{"compound": "reaction 2 CoCp2(g) + 9 AlH3(N(CH3)3)(g) → Co2Al9(s) + 9 N(CH3)3(g) + 10 C2H4(g) + 7/2 H2(g)", "method": "rev-vdW-DF2", "remark": "this method missed its lab check, putting depositions too far uphill", "electronic reaction energy [eV]": -4.75, "reaction free energy with each gas at 1 bar (200 °C) [eV]": -11.50, "reaction free energy with each gas at 1 bar (300 °C) [eV]": -13.09, "reaction free energy with each gas at 1 bar (400 °C) [eV]": -14.66}
{"compound": "rock-salt MgO", "system": "magnesium vacancy (VMg), charge-state-specific ground-state geometry", "method": "HSE06 hybrid DFT", "remark": "not checked against measurements", "relaxation volume (charge -1, Fermi level at the valence band top) [Å³]": 2.9, "relaxation volume (charge -1, Fermi level at the conduction band bottom) [Å³]": -7.4}
{"compound": "gas-phase ion-pair formation e⁻ + HfCl(NMe2)2 → Hf(NMe2)2⁺ + Cl⁻ + e⁻", "method": "r²SCAN-D4//ωB97X-D3(BJ)", "remark": "not checked against measurements", "thermochemical threshold energy at 0 K [eV]": 7.47}
{"compound": "O at an interstitial site in amorphous In-Zn oxide (In:Zn = 1:1 at. ratio)", "system": "at a site where it rests at charge 0 as a peroxide ion, with O bonded to Zn at 1.97 Å, In at 2.33 Å, In at 2.40 Å, and O bonded to In at 2.17 Å, Zn at 2.35 Å, In at 2.38 Å", "method": "DD-PBE0", "remark": "a learned potential made the glass; not checked against measurements, and a related check on crystals missed; a single hole may be bound too weakly; one site in one model", "transition level below conduction band (0/-1) [eV]": 0.38, "transition level below conduction band (-1/-2) [eV]": 1.12, "transition level above valence band (0/-1) [eV]": 2.22, "transition level above valence band (-1/-2) [eV]": 1.49}
{"compound": "S substituting for Co at the Σ3 (112)[1-10] symmetric tilt grain boundary in fluorite CoSi2", "system": "2.89 solute atoms per nm²", "method": "r²SCAN + Landauer transport", "remark": "this method missed its lab check on pure metals' clean boundaries; may not be converged", "specific resistance added to the clean boundary's [fΩ m²]": 0.89, "specific resistance [fΩ m²]": 2.60, "mean electron reflection probability [%]": 67.8, "Landauer conductance per area [×10¹⁵ S/m²]": 0.2610}
{"compound": "anatase TiO2", "space_group": "I41/amd", "system": "Cu on Ti's site, charge 0, spin 3/2, about C2v symmetry, nucleus: O with 2 Ti at 1.88 to 1.96 Å and 1 Cu at 1.96 Å, 1.96 Å from the atom with the most spin, mean of 2 alike", "method": "HSE06 hybrid DFT", "remark": "a lower, rearranged state exists", "principal ¹⁷O hyperfine value (smallest in size) [MHz]": -16.5, "principal ¹⁷O hyperfine value (middle in size) [MHz]": -16.5, "principal ¹⁷O hyperfine value (largest in size) [MHz]": -38.3, "core-polarization part of the isotropic ¹⁷O hyperfine coupling [MHz]": 5.98}
{"compound": "isolated neutral B–Bi diatomic system", "system": "lowest-lying state found, taken as positive with the positive pole at Bi", "method": "scalar-relativistic r²SCAN", "dipole moment (0.5 Å apart) [D]": -2.46, "dipole moment (0.6 Å apart) [D]": -1.04, "dipole moment (0.7 Å apart) [D]": -0.34, "dipole moment (0.8 Å apart) [D]": 0.26, "dipole moment (0.9 Å apart) [D]": 0.81, "dipole moment (1 Å apart) [D]": 1.20}
{"compound": "the gas-phase reaction Sn(OEt)4 → Sn(OH)(OEt)3 + C2H4", "method": "ωB97M(2)//PBE0-D3(BJ)", "remark": "not checked against measurements", "reaction enthalpy at 298 K [kJ/mol]": 58.7}
{"compound": "carbon-doped oxide (SiCOH) with one CH3 per Si (amorphous Si₂₂C₂₂O₃₃H₆₆ model)", "system": "reaction Si-CH3 + NH3 → Si-NH2 + CH4 of one molecule with one Si-CH3 bond, attack on Si bonded to 3 O and 1 C, cleaving one typical 1.85 Å bond to C that carries 3 H and 1 Si, at 110°, 111° and 112° to that bond", "method": "r²SCAN+rVV10", "remark": "this method missed its lab check on reaction energies; the glass is a bond-switching model", "reaction energy (from the free gas and the empty glass, with the by-product removed to the gas, negative if favourable) [eV]": -0.70}
{"compound": "4H-SiC", "system": "copper replacing silicon (CuSi), 4H, charge state -2, S = 1/2, hexagonal Si site, approximately Cs symmetry", "method": "HSE06 hybrid DFT", "net spin on all the C atoms [electrons]": 0.48, "net spin on all the Cu atoms [electrons]": 0.47, "net spin on all the Si atoms [electrons]": 0.05}
{"compound": "ZnMe2 adsorbed on amorphous HfO2 with 6.7 OH per nm²", "system": "undissociated, 0.84 molecules/nm²", "method": "r²SCAN+rVV10", "remark": "one small patch, and a learned potential made the glass", "deformation energy of the surface [eV]": 0.07, "deformation energy of the adsorbate [eV]": 0.10, "interaction energy of the deformed adsorbate and surface [eV]": -0.99, "nonlocal dispersion term of the adsorption energy [eV]": -0.35}
{"compound": "gaseous Cu(NH2)(acac)", "system": "name: (acetylacetonato)(amido)copper", "method": "PBE0-D3(BJ)//ωB97X-D3(BJ)", "remark": "not checked against measurements", "vertical ionization energy [eV]": 8.04}
{"compound": "gaseous Sn(OEt)", "system": "name: ethoxotin", "method": "ωB97M-V//ωB97X-D3(BJ)", "remark": "not checked against measurements", "vertical ionization energy [eV]": 6.67, "adiabatic ionization energy [eV]": 6.35, "vertical electron affinity [eV]": 0.75, "adiabatic electron affinity [eV]": 0.91, "anion vertical detachment energy [eV]": 1.00}
{"compound": "β-Si₃N₄(0001) surface with 6.0 NH₂ and 6.0 NH groups per nm²", "system": "Mo atom (in F5Mo; bonded to 5 F, and to N of the surface) of the adsorbed product of the step N-H* + MoF6 → N-MoF5* + HF, surface coverage 0.67 nm⁻²", "method": "r²SCAN ΔSCF on r²SCAN+rVV10 geometries", "remark": "its lab check passed, but had no case like this; its calibration, in a metal, may not carry over; the product may have lower forms; less sure, as electrons probably drifted into a level that the hole pulls down; functionals disagree widely; less sure for a transition metal in a compound", "core-level Mo 3d5/2 binding energy (from the vacuum level of the adsorbate-free surface, calibrated to one measured line) [eV]": 236.44}
{"compound": "HfF₄(100)", "system": "reaction Hf* + 4 F* + 2 Al(CH3)3(g) → Hf vacancy + HfF2(CH3)2(g) + 2 AlF(CH3)2(g) at a top Hf atom (originally bonded to 6 F), 1.52 nm^2 surface supercell", "method": "ωB97M-V//r²SCAN+rVV10", "remark": "r2SCAN+rVV10 missed its lab check on which materials etch", "overall reaction energy per atom removed [eV]": 4.01}
{"compound": "Ga dangling bond with two As and one O back-bond near the Al₂O₃/cation-terminated In₀.₅Ga₀.₅As(001) interface", "system": "0.5 Å into the In0.5Ga0.5As from interface 1, the upper cation-terminated (001) face of In0.5Ga0.5As against Al2O3, total charge +1, reaction: Ga-H → bare Ga + H in a nearby bond", "method": "HISS", "remark": "one path at one site in one model; the bonds that change differ from those named; a higher saddle may be missing; not checked against measurements", "reverse barrier [eV]": 1.06}
{"compound": "gas-phase dissociative electron attachment e⁻ + SnMe3(dmp) → SnMe2(dmp) + CH3⁻", "system": "dmp: 3-dimethylaminopropyl", "method": "PBE0-D3(BJ)//ωB97X-D3(BJ)", "remark": "not checked against measurements", "thermochemical threshold energy at 0 K [eV]": 2.87}
{"compound": "cadmoselite (CdSe)", "system": "magnesium interstitial (Mgᵢ), dopant-favourable growth limit, μ_Mg − μ_Mg(elemental) = -1.49 eV", "method": "r²SCAN+rVV10 with HSE06 band edges + a hydrogenic model with r²SCAN's band mass", "remark": "a lower state may be missing; not checked against measurements", "formation energy with Fermi level at valence band top (charge +1) [eV]": 0.42, "formation energy with Fermi level at valence band top (charge 0) [eV]": 1.99}
{"compound": "the reaction cyclo[C(CHCH3)CHCHCHCHCH]* + O* → cyclo[C(CHCH2)CHCHCHCHCH]* + OH* on Ru(10-11)", "method": "optB88-vdW//rev-vdW-DF2", "remark": "the same calculation in rev-vdW-DF2 missed its lab check", "activation barrier from the separately adsorbed reactants [eV]": 1.33}
{"compound": "gas-phase reaction TiCp2(OtBu)2 → TiCp2(OH)(OtBu) + Me2C=CH2", "method": "ωB97M(2)//PBE0-D3(BJ)", "remark": "not checked against measurements", "reaction enthalpy at 298 K [kJ/mol]": 63.5}
{"compound": "epsilon-NiIn", "space_group": "P6/mmm, #191", "system": "(0001)-oriented single crystal, current direction [112̄0], completely diffuse boundary scattering at the surfaces", "method": "r²SCAN + a Boltzmann size-effect model", "remark": "not checked against measurements; its bulk resistivity comes from a calculation that missed its lab check", "square-wire resistivity at 295 K (5 nm wide) [μΩ cm]": 98.2, "square-wire resistivity at 295 K (10 nm wide) [μΩ cm]": 63.9, "square-wire resistivity at 295 K (20 nm wide) [μΩ cm]": 44.6}
{"compound": "the Σ11 (113)[1-10] symmetric tilt grain boundary in diamond-cubic C", "method": "r2SCAN meta-GGA", "radius of the largest interstitial hole, to the nearest nucleus [Å]": 2.03}
{"compound": "rock salt ZnO with In on 4.17% of the cation sites and compensating vacancies on 2.08% of the cation sites", "system": "stress-free, one quasi-random Zn45In2O48 cell", "method": "r²SCAN+rVV10", "remark": "not checked against measurements", "lattice constant a [Å]": 4.268}
{"compound": "SiH₄* dissociation into SiH₃* + H* on the Rh(111) surface at an acac coverage of 1.9 nm⁻²", "system": "1.57 nm² cell, acac: acetylacetonate", "method": "harmonic transition-state theory on rev-vdW-DF2", "remark": "this method missed its lab check on clean surfaces' barriers; any barrier to entering the layer is left out; the saddle is mainly another motion than the bond's breaking", "log10 of the reaction probability per collision from the gas (300 °C, if the layer doesn't block it)": -0.3}
{"compound": "WO3", "space_group": "P21/c", "system": "As on W's site, in the growth that favours it most, with chemical potentials relative to the elements of -1.51 eV for As and -5.96 eV for W", "method": "r²SCAN with HSE06 band edges", "remark": "a lower state may be missing; not checked against measurements", "formation energy with Fermi level at valence band top (charge +3) [eV]": -0.11}
{"compound": "Hf₀.₅Zr₀.₅O₂:Al (Pca2₁, 6.25% cation-site substitution, 1.56% of O sites vacant for charge balance)", "system": "in-plane cell vectors of the polar phase's (111) plane scaled by +3% biaxial strain, own orientation of lowest energy, one special quasi-random Hf₁₅Zr₁₅Al₂O₆₃ cell", "method": "r²SCAN+rVV10", "remark": "the best-oriented polar phase is strongly distorted", "mean Bader charge of Al [e]": 2.59, "mean Bader charge of Hf [e]": 2.73, "mean Bader charge of Zr [e]": 2.68, "mean Bader charge of O [e]": -1.37}
{"compound": "gas-phase dissociative electron attachment e⁻ + ZrCp2Cl → ZrCp2 + Cl⁻", "method": "B2GP-PLYP-D3(BJ)//ωB97X-D3(BJ)", "remark": "not checked against measurements", "thermochemical threshold energy at 0 K [eV]": 1.82}
{"compound": "P on Se's site in free-standing monolayer 1T-SnSe2", "method": "dielectric-dependent range-separated hybrid r²SCAN", "remark": "the defect holds the carrier little better than the perfect sheet does; the same atoms are lower as another defect; such values missed their lab check", "transition level above valence band (+2/+1) [eV]": 0.25, "transition level below conduction band (+2/+1) [eV]": 2.11, "transition level relative to the vacuum level (+2/+1) [eV]": -6.80}
{"compound": "bond scission of adsorbed CH₂CHCC that gives CHCHCC* and H* on copper (111)", "method": "rev-vdW-DF2", "remark": "not checked against measurements", "reaction energy (each species adsorbed separately) [eV]": 0.53}
{"compound": "isolated neutral Cu–Hg diatomic system", "system": "lowest state identified, atoms colliding head-on, vs. initial relative kinetic energy", "method": "scalar-relativistic LDA", "remark": "not checked against measurements", "distance of closest approach (at 1000 eV) [Å]": 0.665, "distance of closest approach (at 3000 eV) [Å]": 0.4899}
{"compound": "alpha-quartz SiO₂", "system": "beryllium replacing silicon (BeSi), net magnetization 0 μB (q = 0), 1 μB (q = -1)", "method": "DD-r²SCAN", "remark": "the spin is unsure; a lower electronic state was found; such values missed their lab check", "vertical emission energy if radiative (electron capture at charge 0) [eV]": 1.42, "vertical photoionization energy (electron release from charge -1) [eV]": 10.50, "vertical emission energy if radiative (hole capture at charge -1) [eV]": 0.08, "vertical photoionization energy (hole release from charge 0) [eV]": 9.16}
{"compound": "hydroxylated m-ZrO₂(1̄11) with 4.5 × 10¹⁴ bridging OH/cm²", "system": "reaction C6H11O* + H2O → C6H12O + OH* at a full inhibitor layer of 3-hexyne (bound by hexyne + H* → C6H11*; 3.0 per nm²), A = 1.33 nm², P = 10 Pa", "method": "transition-state theory on rev-vdW-DF2//r²SCAN+rVV10", "remark": "r2SCAN+rVV10 missed its lab check on layers' densities and losses", "Arrhenius activation energy of desorption of the gaseous product (250 °C) [eV]": 0.73, "log10 of the rate constant of desorption of the gaseous product in s⁻¹ (250 °C)": 11.4}